Calculated properties

antipolar Pbca-HfO₂ with 6.25% of the host cations replaced by barium and 12.5% by niobium, stress-free, one quasi-random Hf26Nb4Ba2O64 cell | r²SCAN+rVV10 | ECN(O): 3.2 | mean bond distance of O to its bonded neighbours: 2.121 Å
wurtzite GaN (space group P6₃mc, #186), (Fe_Ga–Nᵢ) defect complex, charge +1, spin 5/2, about C1 symmetry, nucleus: Fe with 5 N at 1.90 to 2.03 Å, part of the defect and with the most spin | PBEsol on HSE06 geometries (remark: transition-metal guests' couplings missed their lab check; a state with opposed spins is lower; not HSE06's ground state; the orbital term is left out, and may be large) | ⁵⁷Fe isotropic HFC constant: -7.85 MHz | anisotropic ⁵⁷Fe hyperfine coupling constant b (A∥ = a + 2b): 2.69 MHz
monoclinic ZrO₂ (space group P2₁/c, #14), (La_Zr–Si_Zr) defect complex, charge -1, atom: O with 3 Zr at 2.04 to 2.16 Å, 3.2 Å from the defect | PBEsol ΔSCF on r²SCAN geometries (remark: such values missed their lab check) | O 1s binding energy shift with respect to the corresponding site in the pristine bulk: -1.02 eV | O 1s binding energy minus its site-averaged value in the defect-free lattice: -0.79 eV
bare α-quartz SiO2(0001), closed by siloxane bridges, band of the antisymmetric Si-C stretch of CH3 bonded to Si (mixed with the rock of CH3 bonded to Si; one mode per cell) at the reacting site after the step SiMe3(NMe2) → SiMe3* + NMe2*, 1.4 nm² cell | r²SCAN+rVV10 (remark: not checked against measurements; the product may have lower forms) | surface-normal component of the infrared intensity per cell: 0.5 km/mol
bare Si0.5Ge0.5(100), with buckled dimers (p(2×2)), recoil ejection of Ge from the surface, kick along the outward normal to the Ge atom, which has 3 Ge-Si bonds to the surface and lies 0.05 Å below the highest atom, 1.22 nm² cell at 0 K, one trajectory after a recoil of 8.459 eV | r²SCAN molecular dynamics | F_restoring on Ge at t = 115.92 fs: 0.93 eV/Å | F_restoring on Ge at t = 147.72 fs: 0.50 eV/Å | F_restoring on Ge at t = 179.51 fs: 0.20 eV/Å
the gas-phase dissociative ionization e⁻ + S(NHMe)(NEtMe) → S(NEtMe) + NHMe⁺ (rearranged) + 2 e⁻ | B2GP-PLYP-D3(BJ)//ωB97X-D3(BJ) (remark: not checked against measurements) | thermochemical threshold at 0 K: 8.12 eV
surface step NH₃* + O* ⟶ NH₂* + OH* on NiAl(100) terminated by Al | RPBE//rev-vdW-DF2 (remark: a lower minimum lies just before the saddle) | energy barrier measured from the isolated adsorbed reactants: 0.10 eV
monoclinic HfO2 (space group P21/c), vacancy of O next to interstitial H, on the O site with 4 Hf neighbours at a mean 2.20 Å, net spin 1 μB at charge 0 and 0 μB at charge -1, in a metastable form at charge 0 | DD-r²SCAN (remark: one charge is never the lowest (negative U); such values missed their lab check) | optical ionization energy (vertical) for electron detrapping from charge -1: 2.90 eV
O vacancy with added 2 H near the interface of SiO2 on Si0.5Ge0.5(001) strained to Si, 0.3 Å into the Si0.5Ge0.5 from interface 1 | DFT-HSE06 (remark: one site in one model; this method missed its lab check) | isotropic Si-29 hyperfine coupling constant of the atom with the largest spin density, charge state +1: -450.9 MHz
F-43m AlAs host with cadmium incorporated at 1.56% of the aluminum lattice positions (3.4×10²⁰ cm⁻³), periodic array of neutral dopants, at the undoped r2SCAN lattice, no spin-orbit coupling | DFT-r2SCAN (remark: not checked against measurements; its carriers are neither clearly free nor bound) | normalized valence-band group velocity (to the undoped band), corrected for dopant-superlattice folding, at the one-hole-per-dopant level: 0.83 | surviving spectral weight of the unfolded band (VB, at the energy for 1 hole/dopant): 64 % | share of the band on Cd in the valence band at the level that one hole per dopant would reach: 5.8 % | undoped-host share of the valence band on the replaced atom at the Fermi level for one hole per dopant: 0.3 %
aqueous [Cr(C2H5O7P2)(H2O)4], octahedral, quartet, ligand bound by 2 phosphoryl O, protonated at alcohol O and phosphoryl O; ligand, in any protonation state: 1-hydroxyethane-1,1-diphosphonate | ωB97M-V/SMD//B3LYP-D4 with 12 explicit outer waters | total IAO charge on the outer water molecules: 0.18 e
C_Si near the nitrided SiO₂/4H-SiC(112̄0) interface, 2.3 Å into the 4H-SiC from interface 1, at a site bonded to 3 C + 1 N | TASK (remark: one site in one model; the same calculation in HSE06 missed its lab check) | ε(0/-2) − E_VBM, 4H-SiC: 2.96 eV
a free-standing (110) film of 4 cation layers cut from rutile (P42/mnm) TiO2, 2×1 cell, with 1 × (3 O replaced by 2 N) on each face per 38 Å² cell | r²SCAN+rVV10 (remark: not checked against measurements) | interlayer relaxation between cation layers 1 and 2 relative to the bulk (numbered from the surface, averaged over both faces): -2.2 % | interlayer relaxation between cation layers 2 and 3 relative to the bulk (numbered from the surface, averaged over both faces): 1.1 %
reaction Hf(cyclo[CCHCHCHCH])(Cp)* → Hf(Cp)* + cyclo[CCHCHCHCH]* on Hf/N-terminated HfN(100) | harmonic transition-state theory on r²SCAN+rVV10//rev-vdW-DF2 (remark: the same calculation in rev-vdW-DF2 missed its lab check on barriers; DFT didn't follow the whole path) | 200 °C forward rate constant, log10(k/s⁻¹): -3.6 | 300 °C forward rate constant, log10(k/s⁻¹): -0.8 | 400 °C forward rate constant, log10(k/s⁻¹): 1.2 | log10 of the reverse rate coefficient in s⁻¹ per surface site at 300 °C, for unit coverages of the reacting species: 8.2
amorphous InGaZnO_x (In/Ga/Zn molar ratio 5/1/3), O atom (bonded to 1 In and 3 Zn; 2.97 Å from the defect) at an O vacancy holding one H (charge +1; as H on metal; the missing O was bonded to 2 In and 2 Zn; nearest metals Zn at 1.8 Å, In at 2.2 Å, In at 2.2 Å, Zn at 2.9 Å and Zn at 3.5 Å) | HSE06 on r²SCAN geometries (remark: such values missed their lab check; a learned potential made the glass) | ¹⁷O QCC (C_Q): 3.64 MHz
a-In-Ga-O (cation ratio In:Ga = 3:1), O atom (neighbours Ga at 1.96 Å (which has 4 O), Ga at 1.97 Å (4 O), In at 2.17 Å (4 O); 2.24 Å from the defect) at an O vacancy (charge +2; the missing O was bonded to 3 In and 1 Ga; nearest metals Ga at 2.0 Å, In at 2.3 Å, In at 2.7 Å, In at 2.8 Å and In at 3.1 Å), 1 eV broadening, energy scale calibrated to ZnO's measured peak | LAK with a full core hole on r²SCAN geometries (remark: such values missed their lab check; a learned potential made the glass) | O K-edge onset energy (σ = 0.25 Mb): 531.87 eV | intensity-weighted mean energy of the O K-edge absorption (528–548 eV): 538.12 eV | position of the 1st of 3 absorption peaks at the O K edge: 533.2 eV | energy of the 2nd of 3 peaks in the O K-edge XANES: 536.1 eV | position of the 3rd of 3 oxygen K-edge X-ray absorption peaks: 541.3 eV
substitutionally Se-doped InAlP₂ (P-4m2, 1.56% of P sites, 3.4×10²⁰ cm⁻³), ordered alloy, periodic array of neutral dopants, at the undoped r2SCAN lattice, no spin-orbit coupling | TASK on r²SCAN geometries (remark: the same calculation in HSE06 missed its lab check) | m*e,opt of the undoped host in the RBA at matched carrier density: 0.504 mₑ | unscreened plasma frequency ħω_p (rigid-band model of the undoped host, same electron density): 0.965 eV
the reaction Rh(cod)(Cp)* → Rh(cyclo[CH2CH2CHCHCH2CHCHCH])(Cp)* + H* on Rh(111) precovered with 7.6 O per nm², 1.57 nm² cell, cod: 1,5-cyclooctadiene | optB88-vdW//rev-vdW-DF2 (remark: the same calculation in rev-vdW-DF2 missed its lab check on clean surfaces' barriers; the layer rearranges into a higher form than its reference, and a lower one may exist; the layer has a lower arrangement that the search missed; the search may have missed a lower arrangement of the layer) | Ea from the adsorbed reactant: 0.89 eV
wurtzite InN (space group P63mc), W on In's site, charge +3 | HSE06 (partly with r²SCAN force constants) + T-matrix (remark: not checked against measurements; the defect's scattering is probably a little low; a charged defect's resonance can depend on the cell's size; from a small supercell, whose images affect the defect strongly) | ν_res, lowest resonant scattering frequency of phonons, sharp or broad, from phase shifts: 4.9 THz
AlN (space group P63mc), interstitial Mg at the threading mixed (a+c) dislocation, Burgers vector 1/3⟨11-23⟩, line along [0001], glide plane (1-100), lowest core structure found, one defect per 10.0 Å of line | HSE06 on r²SCAN geometries (remark: the same calculation in r2SCAN missed its lab check in Si; the core shifts or is rebuilt, so it depends on the defects' spacing; may not be converged with the cell's size) | Eb to the dislocation (Eb > 0 attractive), EF at midgap, q_core = 0, q_bulk = +2: 5.32 eV | binding energy to the dislocation in charge state +2 (positive = attractive): 3.60 eV | binding energy to the dislocation in charge state 0 (positive = attractive): 9.08 eV
reaction Ir(Me-amd)(CO)2* → Ir(CH3NC(CH3)NCH2)(CO)2* + H* on Ir(111) precovered with 1.9 Me-amd per nm², 1.61 nm² cell, Me-amd: N,N'-dimethylacetamidinate | rev-vdW-DF2 (remark: this method missed its lab check on clean surfaces' barriers) | Ea from the adsorbed reactant: 0.59 eV | saddle-point energy with respect to the gaseous reactant: -2.53 eV | ETS(covered) − ETS(clean), both relative to the gas phase: 0.39 eV
amorphous InGaZnO_x (In/Ga/Zn molar ratio 1/2/1), O atom (neighbours Ga at 1.88 Å (which has 4 O), Zn at 1.98 Å (4 O), Zn at 2.04 Å (4 O), In at 2.48 Å (6 O)), defect-free, quenched sample 6, 1 eV broadening, energy scale calibrated to ZnO's measured peak | r²SCAN with half a core hole (remark: such values missed their lab check; a learned potential made the glass) | O K-edge onset energy (σ = 0.25 Mb): 532.30 eV | intensity-weighted mean energy of the O K-edge absorption (528–548 eV): 538.62 eV | O K-edge XAS peak position (only peak): 534.9 eV
amorphous Ga-Zn oxide (Ga:Zn = 1:5), O atom (neighbours Zn at 1.85 Å (which has 3 O), Zn at 1.94 Å (4 O), Zn at 1.95 Å (4 O)), defect-free, quenched sample 1, 1 eV broadening, energy scale calibrated to ZnO's measured peak | r²SCAN with a full core hole (remark: such values missed their lab check; a learned potential made the glass) | position of the 5th of 5 absorption peaks at the O K edge: 547.1 eV
a-Al₂O₃ on (2̄01)-oriented β-Ga₂O₃, Ga atom (bonded to 1 H at 1.58 Å and 3 O at 1.88 to 1.93 Å; bonded to the added H; 0.2 Å into the β-Ga2O3 from the interface) at interstitial H (charge -1; 1.1 Å into the amorphous Al2O3 from the interface) in a stack | PBEsol ΔSCF on HSE06 geometries (remark: atoms' shifts narrowly missed their lab check; one small model of the interface; the glass has partly ordered) | Ga 2p core-level shift (CLS) referenced to the same atom in the defect-free cell: -1.14 eV | initial-state Ga 2p binding energy shift relative to the same atom in the defect-free structure: -0.90 eV | Ga 2p ΔBE, final-state part (with defect minus without, same atom): -0.24 eV
clean Pt(111), C atom (in CH3; bonded to 3 H, and to Pt of the surface; one of 2 alike) of reacted InMe3 (split into CH3In (on Pt) and 2 × CH3 (on Pt)), coverage 0.94 per nm² | r²SCAN+rVV10 (remark: other products may be lower) | bonded C–H distance: 1.09 Å | C(adsorbate)-Pt(surface) bond distance: 2.05 Å | perpendicular height above the outermost heavy atom of the adsorbate-free substrate: 2.3 Å
amorphous InGaZnO_x (In/Ga/Zn molar ratio 2/3/1), Zn atom (bonded to 4 O; 3.28 Å from the defect) at an O vacancy holding one H (charge +1; as H on metal; the missing O was bonded to 2 Ga and 1 Zn; nearest metals Ga at 1.7 Å, Ga at 1.7 Å, Zn at 2.6 Å, Ga at 3.5 Å and Zn at 3.5 Å) | HSE06 on r²SCAN geometries (remark: such values missed their lab check; a learned potential made the glass; includes a lasting rearrangement of the glass) | C_Q(⁶⁷Zn): 14.8 MHz
bilayer of GaSe-type GaInS2 (S-Ga-In-S from the bottom) on SnSe2 sliding from AbC AccA to AbC BaaB stacking, sites lettered from the bottom, anions in capitals, strained to a common lattice | DFT (LDA) (remark: not checked against measurements) | lattice constant a: 3.712 Å | change in the electrostatic potential step (top vacuum minus bottom vacuum): -74.0 mV | switchable 2D polarisation (half the magnitude of the change in vertical dipole per unit area): 0.328 pC/m | activation energy for interlayer sliding from AbC AccA stacking: 16.39 meV per unit cell | ΔE/A for sliding out of AbC AccA stacking: 1.374 meV Å⁻² | sliding barrier out of AbC BaaB stacking: 14.18 meV per unit cell
a-Ga-Zn-O (cation ratio Ga:Zn = 1:2), O atom (bonded to 1 Ga and 2 Zn; 3.13 Å from the defect) at an O vacancy (charge +2; the missing O was bonded to 1 Ga and 2 Zn; nearest metals Zn at 1.7 Å, Ga at 2.6 Å, Zn at 3.1 Å, Zn at 3.2 Å and Ga at 3.3 Å) | LAK on r²SCAN geometries (remark: such values missed their lab check; a learned potential made the glass) | ¹⁷O QCC (C_Q): 4.48 MHz
amorphous Al₂O₃ sandwiched between Mo(110) electrodes with 6.2 additional O atoms/nm², Mo atom (bonded to 1 O at 2.06 Å and 9 Mo at 2.59 to 3.24 Å; 4.3 Å from the defect's centre; in the electrode's outer plane) at N on O's site (1.0 Å outside the electrode's outer plane) in a stack | r²SCAN ΔSCF (remark: atoms' shifts narrowly missed their lab check; one small model of the interface; the stack has a lower, rebuilt form; includes a wider rearrangement of the stack; atoms move off their sites) | Mo 3d5/2 BE (vs. EF, calibrated to one measured line): 227.99 eV | shift in the molybdenum 3d binding energy from its average in the interior of the electrode in the structure without the defect: -0.08 eV
amorphous In-Zn oxide (In:Zn = 2:1), In atom (bonded to 6 O; 2.88 Å from the defect) at interstitial H (charge +1; as a hydroxyl; nearest metals Zn at 2.4 Å, In at 2.6 Å, Zn at 2.8 Å, In at 2.9 Å and In at 2.9 Å) | DFT-r2SCAN (remark: such values missed their lab check, which had only other elements; a learned potential made the glass) | ¹¹⁵In nuclear quadrupole coupling constant (C_Q): 316 MHz | asymmetry parameter η of the electric field gradient tensor: 0.44
amorphous InGaZnO4 with 6.9 OH per nm², band of the bend of OH bonded to Al, Ga and In (the higher in wavenumber of 2 such; one mode per cell) at the reacting site after the step O-H* + O-AlMe2* → (O)2AlMe* + CH4 (earlier: AlMe3 monomer binds at O-H and loses Me as CH4), 1.2 nm² cell | rev-vdW-DF2 (remark: not checked against measurements; one small patch, and a learned potential made the glass; the product may have lower forms) | surface-normal component of the infrared intensity per cell: 15 km/mol
Al₃GaP₄ (space group P4̄3m, #215), Na_Al defect, an ordered alloy | r²SCAN with HSE06 band edges (remark: may be too deep; a charge may not be stable) | (+/0) charge transition level above the VBM: 0.48 eV | (+/0) charge transition level below the CBM: 1.83 eV